1. La3Pd7B2 [R-3m, rhombohedral]: r²SCAN ⟨q_Bader⟩(La) 1.39 e, ⟨q_Bader⟩(Pd) -0.60 e, ⟨q_Bader⟩(B) 0.03 e
2. SrFe3Cr9O19 [P6_3/mmc, hexagonal]: r2SCAN+U ⟨q_Bader⟩(Sr) 1.66 e, ⟨q_Bader⟩(Fe) 1.81 e, ⟨q_Bader⟩(Cr) 1.87 e, ⟨q_Bader⟩(O) -1.26 e
3. Co4Al5Si [C2/m, monoclinic]: r²SCAN ⟨q_Bader⟩(Co) -2.32 e, ⟨q_Bader⟩(Al) 1.85 e, ⟨q_Bader⟩(Si) 0.01 e
4. La3Rh3Zn [Cmcm, orthorhombic]: r²SCAN ⟨q_Bader⟩(La) 1.29 e, ⟨q_Bader⟩(Rh) -1.28 e, ⟨q_Bader⟩(Zn) -0.04 e
5. Hf3O3N2 [Cm, monoclinic]: r²SCAN ⟨q_Bader⟩(Hf) 2.59 e, ⟨q_Bader⟩(O) -1.39 e, ⟨q_Bader⟩(N) -1.80 e
6. CeNbN3 [P2_1/m, monoclinic]: r²SCAN ⟨q_Bader⟩(Ce) 2.15 e, ⟨q_Bader⟩(Nb) 2.37 e, ⟨q_Bader⟩(N) -1.51 e
7. C7H16N2O4S [P-1, triclinic]: r2SCAN+rVV10 ⟨q_Bader⟩(C) 0.33 e, ⟨q_Bader⟩(H) 0.13 e, ⟨q_Bader⟩(O) -1.36 e, ⟨q_Bader⟩(N) -1.12 e, ⟨q_Bader⟩(S) 3.30 e
8. HoMoC2 [Pnma, orthorhombic]: r²SCAN ⟨q_Bader⟩(Ho) 1.75 e, ⟨q_Bader⟩(Mo) 1.42 e, ⟨q_Bader⟩(C) -1.58 e
9. Li2Ni12P7 [P-6, hexagonal]: r²SCAN ⟨q_Bader⟩(Li) 0.89 e, ⟨q_Bader⟩(Ni) 0.15 e, ⟨q_Bader⟩(P) -0.52 e
10. FeSbO2F2 [C2/c, monoclinic]: r2SCAN+U ⟨q_Bader⟩(Fe) 2.08 e, ⟨q_Bader⟩(Sb) 2.02 e, ⟨q_Bader⟩(O) -1.28 e, ⟨q_Bader⟩(F) -0.78 e
11. C4H14Na2O9S4 [Pc]: r2SCAN+rVV10 ⟨q_Bader⟩(Na) 0.90 e, ⟨q_Bader⟩(H) 0.31 e, ⟨q_Bader⟩(C) -0.12 e, ⟨q_Bader⟩(O) -1.37 e, ⟨q_Bader⟩(S) 1.67 e
12. Ba3SiSe5 [Pnma, orthorhombic]: r2SCAN+rVV10 ⟨q_Bader⟩(Ba) 1.47 e, ⟨q_Bader⟩(Si) 2.31 e, ⟨q_Bader⟩(Se) -1.34 e